DFT results

According to r2SCAN, an H atom (neighbours Zn at 1.76 Å (which has 4 O), In at 1.98 Å (6 O), Zn at 2.12 Å (4 O); nearest O at 2.52 and 2.56 Å) at interstitial H (charge -1; as H on metal; nearest metals Zn at 1.8 Å, In at 2.0 Å, Zn at 2.1 Å, Ga at 3.1 Å and Ga at 3.4 Å) in a-InGaZnO₄ model prepared by cooling at 3 K/ps (remark: such values missed their lab check, which had only other elements; a learned potential made the glass; usually not the lowest form at this charge; includes a lasting rearrangement of the glass) has a quadrupole coupling C_Q of ²H of 0.027 MHz and a field-gradient asymmetry η of 0.67.

According to r2SCAN, an In atom (with a share of the trapped electrons; neighbours O at 2.04, 2.18 and 2.31 Å; nearest metal In at 2.71 Å; 3.06 Å from the defect) at interstitial H (charge -1; as a hydroxyl; nearest metals Zn at 2.2 Å, In at 2.6 Å, Zn at 2.9 Å, In at 3.1 Å and In at 3.1 Å) in amorphous indium zinc oxide with an atomic In:Zn ratio of 2:1 (remark: not checked against measurements; a learned potential made the glass; the structure isn't a minimum in HSE06; it may ionize in a larger cell; metals trap two of the electrons, and in HSE06 such forms are almost never as stable as charge +1; includes a lasting rearrangement of the glass; without the cell's charged background, about 0.2 eV higher per unit of positive charge; with the core hole its sign may differ) has an initial-state In 1s binding-energy shift (relative to its element's mean in the defect-free film) of 0.47 eV and an initial-state In 1s binding-energy shift (relative to the same atom without the defect) of 0.50 eV.

At the ωB97M-V//r2SCAN+rVV10 level, the etch step (*Br)2(*O)2HfBr2 → the surface without it + HfBr4(g) (HfBr4 leaving; once the site has reacted with 4 HBr) on amorphous HfO₂ with an unpassivated surface (1.19 nm² cell) (remark: not checked against measurements; one patch of a glass that a learned potential made; other bonds change too) shows a reaction energy (to the separated products) of 2.57 eV and a desorption energy of the gaseous product of 2.17 eV.

At the RPBE//rev-vdW-DF2 level, CH₃O adsorbate on NbSi₂(10-12), Si-terminated (remark: the same calculation in rev-vdW-DF2 missed its lab check) shows a formation energy (against CH4(g), H2O(g) and H2(g)) of 0.45 eV.

At the B2GP-PLYP-D3(BJ)//ωB97X-D3(BJ) level, gaseous Re(OH)4 (name: tetrahydroxorhenium) (remark: not checked against measurements) shows a vertical ionization energy of 8.35 eV, an adiabatic ionization energy of 7.04 eV and a vertical electron affinity of 1.01 eV.

According to PBEsol, interstitial oxygen at the Σ = 11 (113)[1-10] symmetrical tilt grain boundary in fluorite-type NiSi₂ (one solute atom per 0.72 nm²) (remark: not checked against measurements) has a segregation energy from an interstitial site in bulk NiSi2 (negative if bound) (most stable site) of -1.64 eV.

According to ωB97X-D3(BJ), gaseous Ga(SiH3)2⁻ (singlet, anion of: bis(silyl)gallium) has a Ga-Si distance (center to ligand) of 2.520 Å and a Si-Ga-Si angle of 83 degrees.

According to LDA, wurtzite AlN with Zn on 8.33% of the cation sites and Ti on 8.33% of the cation sites ((0001) film at -3% biaxial strain, one quasi-random Al40Zn4Ti4N48 cell) (remark: not checked against measurements) has a longitudinal sound speed along c at open circuit of 10.55 km/s.